Simulation summary

Q: What does hybrid DFT (HSE06) give for the (11-20) surface of RbGeSbBr6 (space group P312) (7.2 Å film)?
A: The computed band-gap energy is 3.40 eV.

Task: estimate the hybrid DFT (HSE06) result for a (100) film of ZrRh2 (about 11 Å thick, with Pt for the outermost Rh).
Answer: computed band-gap energy 0.00 eV

Task: estimate the DFT (r2SCAN) result for the (11-20) surface of BaBePH (space group P3m1) (17.9 Å film).
Answer: computed band-gap energy 1.72 eV

Task: estimate the BEEF-vdW result for Ti6O (space group Cmmm).
Answer: computed band-gap energy 0.00 eV

Task: estimate the hybrid DFT (HSE06) result for the (100) surface of NbNiAs (space group Pnma) (12.5 Å film).
Answer: computed band-gap energy 0.00 eV

Q: What does optB88-vdW give for monoclinic Tl<sub>3</sub>Cs<sub>2</sub>I<sub>5</sub> (space group C2/m)?
A: The computed band-gap energy is 2.83 eV.

Q: What does AM05 give for trigonal Cu<sub>4</sub>NaSe<sub>2</sub>S<sub>2</sub> (space group P3m1)?
A: The computed band-gap energy is 0.00 eV.

Q: What does PBEsol+DMFT give for cubic RhNbTaTi(110) surface (space group F-43m) (t<sub>film</sub> = 6.7 Å)?
A: The computed band-gap energy is 0.00 eV.

Q: What does DFT (PBEsol) give for monoclinic Cd<sub>6</sub>Te<sub>3</sub>S<sub>2</sub>Se (space group Cm)?
A: The computed band-gap energy is 0.43 eV.

Q: What does r2SCAN+SOC give for tetragonal In<sub>5</sub>Cu(100) surface (space group I4/mcm) (t<sub>film</sub> = 3.5 Å)?
A: The computed band-gap energy is 0.00 eV.

Q: What does hybrid DFT (HSE06) give for the (010) surface of CaMnF6 (space group C2/m) (5.7 Å film)?
A: The computed band-gap energy is 5.01 eV.

Task: estimate the PBEsol+DMFT result for the (110) surface of CaCoTeO5 (space group C2/c) (10.1 Å film).
Answer: computed band-gap energy 2.47 eV